Computed values

HSE06 hybrid DFT gives Lu_Hf in ferroelectric orthorhombic HfO2 (charge 0, spin 1/2, about C1 symmetry, nucleus: Hf with 7 O at 2.05 to 2.20 Å, 3.17 Å from the atom with the most spin) (remark: a lower, rearranged state exists; the defect's images may have set the spin's place; the electron may be partly the host's own; the isotropic part lacks core polarization) a principal ¹⁷⁷Hf hyperfine value (smallest in size) of -7.67 MHz, a principal ¹⁷⁷Hf hyperfine value (middle in size) of -8.00 MHz and a principal ¹⁷⁷Hf hyperfine value (largest in size) of -8.60 MHz.